DFT results

crystal & space group & case & theory & remark & result \\
\hline
CH$_3$CH(CH$_2$)N(ads) → CH$_3$CH(CH)N(ads) + H(ads) on CoSi$_2$(110) with mixed Co/Si termination & - & - & harmonic transition-state theory on optB88-vdW//rev-vdW-DF2 & the same calculation in rev-vdW-DF2 missed its lab check on barriers & log10 of the forward rate constant in s⁻¹ (200 °C) 9.2; log10 of the forward rate constant in s⁻¹ (300 °C) 9.9; log10 of the forward rate constant in s⁻¹ (400 °C) 10.4; log10 of the backward rate constant in s⁻¹ (300 °C, per site at unit coverages) 9.3 \\
amorphous In-Ga oxide (In:Ga = 1:5) & - & Ga atom (bonded to 5 O at 1.88 to 1.98 Å) (the lower in coupling of 2 such), defect-free, quenched sample 7 & r²SCAN & such values missed their lab check; a learned potential made the glass & quadrupole coupling C_Q of ⁷¹Ga 15.1 MHz; field-gradient asymmetry η 0.89 \\
short-circuited HfN(111)/Zn$_{0.67}$Mg$_{0.33}$O(0001)/HfN(111) capacitor with a wurtzite film and N-terminated electrodes & - & 8 cation monolayers, zigzag-chain minority-cation order, rs-HfN epitaxially strained to the film, abrupt interfaces, single-domain state, values for the interface that P points away from & r²SCAN+rVV10 & not checked against measurements; an electrode reconstructed & areal density of contacts from the film's O to the electrode's Hf 11.0 per nm²; shortest length of contacts from the film's O to the electrode's Hf 2.20 Å; mean length of contacts from the film's O to the electrode's Hf 2.26 Å; areal density of contacts from the film's Zn to the electrode's Hf 7.3 per nm²; shortest length of contacts from the film's Zn to the electrode's Hf 2.95 Å; mean length of contacts from the film's Zn to the electrode's Hf 2.95 Å \\
wurtzite AlN & P63mc & O on N's site next to Ti on Al's site, charge 0, spin 1, about Cs symmetry, nucleus: Al with 3 N at 1.85 to 1.88 Å and 1 O at 1.86 Å, 3.18 Å from the atom with the most spin, mean of 2 alike & r²SCAN on HSE06 geometries & the isotropic part lacks core polarization & isotropic ²⁷Al hyperfine coupling a 3.74 MHz; axial ²⁷Al hyperfine coupling b (A∥ = a + 2b) 0.44 MHz \\
the aqueous cleavage of the Si-O bond of SiF-O at a corner of the cube Si8O12, whose other corners bear H (a cluster model of SiO2) by acid hydrolysis with H3O⁺ & - & 3 further explicit waters, etchant at 1 mol/L, associative path & ωB97M-V/SMD//B3LYP-D4 & this method missed its lab check; probably too high, as the hydronium must stay beside the bond & electronic energy of the reactant complex relative to the separated reactants -22.2 kJ/mol; electronic energy of the first transition state relative to the separated reactants (Si-O forms) 29.8 kJ/mol; electronic energy of the intermediate relative to the separated reactants (adduct) 24.9 kJ/mol; electronic energy of the second transition state relative to the separated reactants (Si-O breaks and 2 H transfers) 41.6 kJ/mol; electronic energy of the product complex relative to the separated reactants -17.5 kJ/mol \\
the reaction Pt(CH2CHCH2)2* → Pt(CH2CHCH2)(CH2CHCH)* + H* on Si-terminated PtSi(011) (axes b < a < c) precovered with 3.8 CH2CHCH2 per nm² & - & 1.58 nm² cell & optB88-vdW//rev-vdW-DF2 & the same calculation in rev-vdW-DF2 missed its lab check on clean surfaces' barriers; the layer rearranges into a higher form than its reference, and a lower one may exist & activation barrier from the adsorbed reactant 1.75 eV; energy of the transition state less that on the clean surface, both relative to the gas 1.87 eV \\
germanium (100) surface in the 2×1 reconstruction with one bromine atom at each end of every dimer & - & etch step (*Ge)2GeBr2 + HCl(g) → (*Ge)GeBr2Cl + *GeH (HCl breaking the Ge-Ge back bond; once the site has reacted with 1 Br2), lateral cell size: 1.28 nm² & r²SCAN+rVV10 & not checked against measurements; includes the strain of a crowded layer; one ligand starts as a bridge to another atom; other bonds change too & reaction energy (from the separated reactants to the product) -0.28 eV \\
substitutional S on the O site near the interface of amorphous Al$_2$O$_3$ on monolayer MoS$_2$ & - & 3.6 Å from interface 1 in a-Al$_2$O$_3$, coordinated by 3 Al & r²SCAN+rVV10 & one site in one model; includes a wider rearrangement of the stack; not converged with the cell's size; the same calculation in HSE06 missed its lab check & effective correlation energy U (charge +1) -0.33 eV \\
clean Si$_{0.5}$Ge$_{0.5}$(100)-p(2×2) surface with buckled dimers & - & one impact of a neutral 50 eV Ar atom, incidence ⊥ surface, Ge 0.68 Å off the incident axis at depth 4.4 Å, Si 1.25 Å off it at depth 5.8 Å, slab T = 0 K, depth from the top host atom (+ below, − above) & r²SCAN molecular dynamics & one trajectory, not a mean & kinetic energy of the projectile (at 26.4 fs) 43.37 eV; kinetic energy of the projectile (at 31 fs) 38.71 eV; kinetic energy of the projectile (at 38.5 fs) 7.21 eV; kinetic energy of the projectile (at 75.8 fs) 2.25 eV; kinetic energy of the projectile (at 206.8 fs) 1.81 eV; kinetic energy of the projectile (at 332.8 fs) 1.10 eV \\
Si–Ge bond cleavage in Si(OH)$_2$F-GeH$_3$ (a cluster model of SiGe) by HF$_2$⁻ in aqueous solution & - & 3 additional explicit water molecules, 1 M etchant, associative mechanism & ωB97M-V/SMD//B3LYP-D4 & this method missed its lab check & electronic energy of the product complex relative to the separated reactants -181.0 kJ/mol \\
the reaction Rh(acac)(cod)* → Rh(cyclo[CCH2CH2CHCHCH2CH2CH])(acac)* + H* on Rh(211) precovered with 5.6 Al per nm² & - & 1.78 nm² cell, acac: acetylacetonate, cod: 1,5-cyclooctadiene & rev-vdW-DF2 & this method missed its lab check on clean surfaces' barriers & energy of the transition state relative to the gas-phase reactant -2.55 eV \\
antiparallel bilayer of MgCl2 on HfS2 with its upper layer shifted 5/12 of the cell's long diagonal from AbC CbA stacking & - & sites lettered from the bottom, anions upper-case, strained to a shared lattice, AbC AcB at 1/3 & r²SCAN+rVV10 & not checked against measurements & energy relative to AbC AcB stacking 7.21 meV per unit cell; interlayer spacing between the facing atomic planes 3.166 Å; electrostatic potential step (vacuum above minus below) 78.5 mV \\
alpha-Al$_2$O$_3$ & - & pair made of Ca incorporated on the Al sublattice and Si incorporated on the Al sublattice, charge +1, spin 1/2, about C1 symmetry, nucleus: Ca with 6 O at 2.06 to 2.36 Å, part of the defect, 4.07 Å from the atom with the most spin & HSE06 & - & quadrupole coupling eQVzz/h of ⁴³Ca -5.04 MHz; field-gradient asymmetry η 0.58; net spin on the atom (in its Voronoi cell) 0.015 electrons; net s spin on the atom (in its PAW sphere) 0.003 electrons; net p spin on the atom (in its PAW sphere) 0.006 electrons; net d spin on the atom (in its PAW sphere) 0.009 electrons \\
single vanadium adatom on the silicon (100)-(2×1) surface with one chlorine atom bonded to every dimer atom & - & - & PBEsol & the same calculation in r2SCAN+rVV10 missed its lab check on metal adatoms; the adatom is metastable, as it's lower once it enters or rearranges the surface & adsorption energy from the free atom (negative if bound) -3.956 eV \\
ferroelectric LiNbO$_3$ & - & Ga incorporated on the Li sublattice, using elemental reference phases for the atomic chemical potentials & HSE06 & not checked against measurements & formation energy with Fermi level in mid gap -0.46 eV \\
a-InGaZnO (In:Ga:Zn = 1:1:4) & - & O atom (bonded to 1 In and 3 Zn at 2.00 to 2.05 Å), pristine, quenched model 5 & r²SCAN & such values missed their lab check; a learned potential made the glass; the sign means little, as η is near 1 & quadrupole coupling C_Q of ¹⁷O -3.17 MHz; field-gradient asymmetry η 0.95 \\